Computed values

monoclinic Hf<sub>0.5</sub>Zr<sub>0.5</sub>O<sub>2</sub> of space group P21/c doped with Gd (6.25% of cation sites) and Si (3.12% of cation sites), compensated by vacancies on 1.56% of O sites, relaxed lattice parameters and positions (zero stress), one Zr<sub>15</sub>Hf<sub>14</sub>Gd<sub>2</sub>SiO<sub>63</sub> SQS, no configurational averaging / LDA (remark: not checked against measurements) / mean optical permittivity: 5.00
monoclinic (P21/c) HfO2 with Y on 9.38% of the cation sites and V on 9.38% of the cation sites, stress-free, one quasi-random Hf26Y3V3O64 cell / HSE06 (remark: not checked against measurements) / mean optical permittivity: 4.42
HfO<sub>2</sub> (polar orthorhombic, No. 29) doped with La and P on 3.12% and 3.12% of the cation sites respectively, relaxed lattice parameters and positions (zero stress), one Hf<sub>30</sub>LaPO<sub>64</sub> SQS, no configurational averaging / HSE06 (remark: not checked against measurements) / mean optical permittivity: 4.35
monoclinic (P21/c) HfO2 with La on 12.5% of the cation sites and F on 6.25% of the anion sites, stress-free, one quasi-random Hf28La4O60F4 cell / LDA (remark: not checked against measurements) / mean optical permittivity: 4.80
tetragonal P42/nmc HfO<sub>2</sub> with Ba and Ta substituting 3.12% and 6.25% of the cations, respectively, relaxed lattice parameters and positions (zero stress), one Hf<sub>29</sub>Ta<sub>2</sub>BaO<sub>64</sub> SQS, no configurational averaging / r2SCAN+rVV10 (remark: not checked against measurements; the tetragonal cell is distorted, and is tetragonal only on average) / mean optical permittivity: 4.82
monoclinic (P21/c) HfO2 with La on 12.5% of the cation sites, Si on 6.25% of the cation sites and compensating vacancies on 3.12% of the O sites, stress-free, one quasi-random Hf26La4Si2O62 cell / r2SCAN+rVV10 (remark: not checked against measurements; a more distorted form of the stress-free monoclinic phase is lower) / mean optical permittivity: 4.41
m-Hf<sub>0.5</sub>Zr<sub>0.5</sub>O<sub>2</sub> (space group P21/c) with substitutional Ga at 3.12% of cation sites and F at 1.56% of anion sites, relaxed lattice parameters and positions (zero stress), one Zr<sub>16</sub>Hf<sub>15</sub>GaO<sub>63</sub>F SQS, no configurational averaging / HSE06 (remark: not checked against measurements) / mean optical permittivity: 4.35
12.5 cat.% Gd + 6.25 cat.% Si co-doped tetragonal Hf<sub>0.5</sub>Zr<sub>0.5</sub>O<sub>2</sub> (P42/nmc) with compensating O vacancies on 3.12% of O sites, relaxed lattice parameters and positions (zero stress), one Hf<sub>13</sub>Zr<sub>13</sub>Gd<sub>4</sub>Si<sub>2</sub>O<sub>62</sub> SQS, no configurational averaging / r2SCAN (remark: not checked against measurements; the tetragonal cell is distorted, and is tetragonal only on average) / mean optical permittivity: 4.69
monoclinic (P21/c) Hf0.5Zr0.5O2 with Sc on 12.5% of the cation sites and Mo on 6.25% of the cation sites, stress-free, one quasi-random Hf13Zr13Sc4Mo2O64 cell / HSE06 (remark: not checked against measurements) / mean optical permittivity: 4.53
Zn-W co-doped m-ZrO<sub>2</sub> (P21/c), 6.25 cat% Zn and 6.25 cat% W, relaxed lattice parameters and positions (zero stress), one Zr<sub>28</sub>Zn<sub>2</sub>W<sub>2</sub>O<sub>64</sub> SQS, no configurational averaging / HSE06 (remark: not checked against measurements) / mean optical permittivity: 4.59
tetragonal (P42/nmc) phase of ZrO<sub>2</sub> with cation-site La on 6.25% of cation sites and anion-site Cl on 3.12% of anion sites, relaxed lattice parameters and positions (zero stress), one Zr<sub>30</sub>La<sub>2</sub>O<sub>62</sub>Cl<sub>2</sub> SQS, no configurational averaging / r2SCAN+rVV10 (remark: not checked against measurements; the tetragonal cell is distorted, and is tetragonal only on average) / mean optical permittivity: 5.04
Ga-P co-doped m-Hf<sub>0.5</sub>Zr<sub>0.5</sub>O<sub>2</sub> (P21/c), 9.38 cat% Ga and 9.38 cat% P, relaxed lattice parameters and positions (zero stress), one Hf<sub>13</sub>Zr<sub>13</sub>Ga<sub>3</sub>P<sub>3</sub>O<sub>64</sub> SQS, no configurational averaging / r2SCAN+rVV10 (remark: not checked against measurements) / mean optical permittivity: 4.44
Ga-doped monoclinic Hf<sub>0.25</sub>Zr<sub>0.75</sub>O<sub>2</sub> (P21/c) with Ga on 12.5% of cation sites and charge-compensating vacancies on 3.12% of O sites, relaxed lattice parameters and positions (zero stress), one Zr<sub>21</sub>Hf<sub>7</sub>Ga<sub>4</sub>O<sub>62</sub> SQS, no configurational averaging / PBEsol (remark: not checked against measurements) / mean optical permittivity: 5.06
Ga-doped tetragonal (P42/nmc) Hf<sub>0.25</sub>Zr<sub>0.75</sub>O<sub>2</sub> with Ga on 6.25% of cation sites and compensating vacancies on 1.56% of O sites, relaxed lattice parameters and positions (zero stress), one Zr<sub>23</sub>Hf<sub>7</sub>Ga<sub>2</sub>O<sub>63</sub> SQS, no configurational averaging / HSE06 (remark: not checked against measurements) / mean optical permittivity: 4.60
tetragonal (P42/nmc) HfO2 with N on 1.56% of the anion sites and H on 1.56% of the anion sites, stress-free, Hf32O62NH cell / HSE06 (remark: not checked against measurements) / mean optical permittivity: 4.53